Simulation summary

[r²SCAN+U] Ga2VO4 (Imma, No. 74): magnetic moment per atom = 0.00 μB per atom
[r²SCAN+rVV10] NdGa6 (P4/nbm, No. 125) (remark: 4f moments left out): magnetic moment per atom = 0.00 μB per atom
[r2SCAN] Ba2InO3F (P4/nmm): magnetic moment per atom = 0.00 μB per atom
[r2SCAN] BaMn2Si2 (I4/mmm, No. 139): magnetic moment per atom = 0.00 μB per atom
[r2SCAN] Ni4Pt (Imma, No. 74): magnetic moment per atom = 0.69 μB per atom
[r²SCAN+rVV10] CdAlSbS (R3m, No. 160): magnetic moment per atom = 0.00 μB per atom
[r²SCAN+rVV10] Ag32Sn7WSe32 (Cm, No. 8) (remark: the magnetic order is undecided): magnetic moment per atom = 0.03 μB per atom
[r2SCAN] MgNi3Rh3P4 (P-6m2, No. 187): magnetic moment per atom = 0.00 μB per atom
[r²SCAN+rVV10] Na3HfNbSi3O12 (Cc, No. 9): magnetic moment per atom = 0.00 μB per atom
[r2SCAN] SrCu (P6_3/mmc, No. 194): magnetic moment per atom = 0.00 μB per atom
[r2SCAN] CaLa5S8 (I-4, No. 82): magnetic moment per atom = 0.00 μB per atom
[r2SCAN] LiBC4N4 (P-43m): magnetic moment per atom = 0.00 μB per atom
[r²SCAN+rVV10] LuBiTe3 (R3m, No. 160): magnetic moment per atom = 0.00 μB per atom
[r²SCAN+rVV10] GeAs4Te7 (P-3m1, No. 164): magnetic moment per atom = 0.00 μB per atom
[r2SCAN] Hf7ZrO16 (P-1, No. 2): magnetic moment per atom = 0.00 μB per atom
[r2SCAN] PbCeN (P4/nmm, No. 129): magnetic moment per atom = 0.00 μB per atom
[r2SCAN] Ag8Zn4In (P-43m, No. 215): magnetic moment per atom = 0.00 μB per atom
[r²SCAN+rVV10] Li2PdF6 (P4_2/mnm, No. 136): magnetic moment per atom = 0.00 μB per atom
[r2SCAN] CoGa14AlO24 (P1): magnetic moment per atom = 0.00 μB per atom
[r2SCAN] ZnPdP2O7 (Imma, No. 74): magnetic moment per atom = 0.00 μB per atom
[r2SCAN] SrTa11Si24 (C2, No. 5): magnetic moment per atom = 0.00 μB per atom
[HSE06] barium indate (Ba2In2O5) (Pbam, No. 55): magnetic moment per atom = 0.00 μB per atom
[HSEsol] Cu8Mg4Ge4AsTe15 (Cm, No. 8): magnetic moment per atom = 0.00 μB per atom
[PBEsol] Zr3C (R-3m): magnetic moment per atom = 0.00 μB per atom
[r2SCAN] SnIrSe (Pbca): magnetic moment per atom = 0.00 μB per atom
[r2SCAN] La3Si4 (Immm, No. 71) (remark: the magnetic order is undecided): magnetic moment per atom = 0.09 μB per atom
[r2SCAN] Fe3Ir (Fm-3m): magnetic moment per atom = 2.40 μB per atom
[r2SCAN] V8Tc (I4/mmm): magnetic moment per atom = 0.00 μB per atom
[r2SCAN] CaAcHg2 (Fm-3m, No. 225): magnetic moment per atom = 0.00 μB per atom
[r2SCAN] Hf2Zr6N (P-3m1, No. 164): magnetic moment per atom = 0.00 μB per atom
[r2SCAN] LaNi2Al3 (Cmcm, No. 63): magnetic moment per atom = 0.00 μB per atom
[r²SCAN+D4] hexagonal GeSb4Te7 (P-3m1): magnetic moment per atom = 0.00 μB per atom